Calculated properties

TlAuS$_2$(100) surface [P4/mbm, no. 127], 11.1 Å thick film / r²SCAN+SOC / surface formation energy: 0.18 J/m²
BZrN$_2$Cl(100) surface [I$\bar{4}$m2, no. 119], 7.8 Å thick film / DFT-r2SCAN / surface formation energy: 0.68 J/m²
ScRu2Bi [Fm-3m], (110) surface, 6.8 Å film / DFT (LDA) (remark: doubtful: it includes the strain energy of another functional's geometry) / surface formation energy: 1.92 J/m²
SnNi$_8$As$_2$(100) surface [P$\bar{1}$, no. 2], 12.3 Å thick film / DFT (LDA) (remark: doubtful: it includes the strain energy of another functional's geometry) / surface formation energy: 1.72 J/m²